Calculated properties

KInTe2 [No. 140] by r2SCAN+rVV10 => electron effective mass in the lightest direction 0.26 m0, largest principal value of the conduction-band effective mass tensor 0.33 m0, electron density-of-states effective mass 0.30 m0, splitting between the lowest and next conduction bands at the conduction band minimum 2.27 eV, minimum energy separation to the next conduction band for states near the CBM 1.93 eV, absolute CBM offset between spin channels 0.00 eV
ordered CdTe0.8Se0.2 [No. 82] by r2SCAN+rVV10 => electron effective mass in the lightest direction 0.10 m0, largest principal value of the conduction-band effective mass tensor 0.10 m0, splitting between the lowest and next conduction bands at the conduction band minimum 3.11 eV, minimum energy separation to the next conduction band for states near the CBM 2.91 eV, absolute CBM offset between spin channels 0.00 eV, m_h* along the lightest direction 0.63 m0
GeIBr [No. 156] by a calculation of effective masses (r2SCAN on HSE06+D3's structure, without spin-orbit coupling) => electron effective mass in the lightest direction 0.29 m0, largest principal value of the conduction-band effective mass tensor 1.44 m0, electron density-of-states effective mass 0.46 m0, splitting between the lowest and next conduction bands at the conduction band minimum 0.70 eV, minimum energy separation to the next conduction band for states near the CBM 0.63 eV, absolute CBM offset between spin channels 0.00 eV
Sr3Sc4O9 [R3] by a calculation of effective masses (r2SCAN on HSE06's structure, without spin-orbit coupling) => electron effective mass in the lightest direction 1.97 m0, largest principal value of the conduction-band effective mass tensor 2.28 m0, electron density-of-states effective mass 2.35 m0, splitting between the lowest and next conduction bands at the conduction band minimum 0.59 eV, minimum energy separation to the next conduction band for states near the CBM 0.51 eV, absolute CBM offset between spin channels 0.00 eV
MgBe2P2 [P-3m1] by r2SCAN+rVV10 => electron effective mass in the lightest direction 0.25 m0, largest principal value of the conduction-band effective mass tensor 0.38 m0, minimum energy separation to the next conduction band for states near the CBM 4.57 eV, absolute CBM offset between spin channels 0.00 eV, m_h* along the lightest direction 0.51 m0, largest principal effective mass of holes 1.33 m0
Cd2Sn3O8 [No. 212] by r2SCAN meta-GGA => electron effective mass in the lightest direction 0.25 m0, largest principal value of the conduction-band effective mass tensor 0.25 m0, splitting between the lowest and next conduction bands at the conduction band minimum 3.15 eV, minimum energy separation to the next conduction band for states near the CBM 2.73 eV, absolute CBM offset between spin channels 0.00 eV, m_h* along the lightest direction 7.01 m0
AgMgInTe3 [Cm] by r2SCAN+rVV10 => electron effective mass in the lightest direction 0.12 m0, largest principal value of the conduction-band effective mass tensor 0.18 m0, splitting between the lowest and next conduction bands at the conduction band minimum 1.74 eV, minimum energy separation to the next conduction band for states near the CBM 1.66 eV, absolute CBM offset between spin channels 0.00 eV, m_h* along the lightest direction 0.21 m0
antiperovskite Ca3BiN [Pm-3m] by a calculation of effective masses (r2SCAN on HSE06's structure, without spin-orbit coupling) => electron effective mass in the lightest direction 0.28 m0, largest principal value of the conduction-band effective mass tensor 0.28 m0, electron density-of-states effective mass 0.52 m0, splitting between the lowest and next conduction bands at the conduction band minimum 0.00 eV, minimum energy separation to the next conduction band for states near the CBM 0.00 eV, absolute CBM offset between spin channels 0.00 eV
Zr3GeO8 [No. 121] by r2SCAN meta-GGA => electron effective mass in the lightest direction 1.17 m0, largest principal value of the conduction-band effective mass tensor 3.78 m0, splitting between the lowest and next conduction bands at the conduction band minimum 0.15 eV, minimum energy separation to the next conduction band for states near the CBM 0.00 eV, absolute CBM offset between spin channels 0.00 eV, m_h* along the lightest direction 2.40 m0
DyAgTe2 [P-421m] by r2SCAN meta-GGA => electron effective mass in the lightest direction 0.29 m0, largest principal value of the conduction-band effective mass tensor 0.77 m0, splitting between the lowest and next conduction bands at the conduction band minimum 0.28 eV, minimum energy separation to the next conduction band for states near the CBM 0.03 eV, absolute CBM offset between spin channels 0.00 eV, m_h* along the lightest direction 0.38 m0
YAlCO [No. 186] by r2SCAN meta-GGA => electron effective mass in the lightest direction 0.38 m0, largest principal value of the conduction-band effective mass tensor 1.57 m0, splitting between the lowest and next conduction bands at the conduction band minimum 0.36 eV, minimum energy separation to the next conduction band for states near the CBM 0.17 eV, absolute CBM offset between spin channels 0.00 eV, m_h* along the lightest direction 0.71 m0
ordered Cd0.8Zn0.2Se [No. 160] by r2SCAN+rVV10 => electron effective mass in the lightest direction 0.11 m0, largest principal value of the conduction-band effective mass tensor 0.11 m0, splitting between the lowest and next conduction bands at the conduction band minimum 1.23 eV, minimum energy separation to the next conduction band for states near the CBM 1.06 eV, absolute CBM offset between spin channels 0.00 eV, m_h* along the lightest direction 0.63 m0
Hg3SbBr2Cl [No. 6] by r2SCAN+rVV10 => electron effective mass in the lightest direction 0.07 m0, largest principal value of the conduction-band effective mass tensor 0.80 m0, electron density-of-states effective mass 0.24 m0, splitting between the lowest and next conduction bands at the conduction band minimum 0.89 eV, minimum energy separation to the next conduction band for states near the CBM 0.81 eV, absolute CBM offset between spin channels 0.00 eV
CuGa3P2Se2 [No. 115] by r2SCAN meta-GGA => electron effective mass in the lightest direction 0.13 m0, largest principal value of the conduction-band effective mass tensor 0.15 m0, splitting between the lowest and next conduction bands at the conduction band minimum 0.42 eV, minimum energy separation to the next conduction band for states near the CBM 0.32 eV, absolute CBM offset between spin channels 0.00 eV, m_h* along the lightest direction 0.57 m0
B3 MgS by r2SCAN meta-GGA => electron effective mass in the lightest direction 0.28 m0, largest principal value of the conduction-band effective mass tensor 0.28 m0, splitting between the lowest and next conduction bands at the conduction band minimum 4.44 eV, minimum energy separation to the next conduction band for states near the CBM 4.28 eV, absolute CBM offset between spin channels 0.00 eV, m_h* along the lightest direction 1.58 m0
monoclinic Ag3VO4 by r2SCAN+rVV10 => electron effective mass in the lightest direction 0.91 m0, largest principal value of the conduction-band effective mass tensor 3.63 m0, splitting between the lowest and next conduction bands at the conduction band minimum 1.07 eV, minimum energy separation to the next conduction band for states near the CBM 0.72 eV, absolute CBM offset between spin channels 0.00 eV, m_h* along the lightest direction 0.70 m0
Ag2SiP2 [I-42d] by r2SCAN meta-GGA => electron effective mass in the lightest direction 0.15 m0, largest principal value of the conduction-band effective mass tensor 0.64 m0, splitting between the lowest and next conduction bands at the conduction band minimum 1.30 eV, minimum energy separation to the next conduction band for states near the CBM 0.90 eV, absolute CBM offset between spin channels 0.00 eV, m_h* along the lightest direction 0.18 m0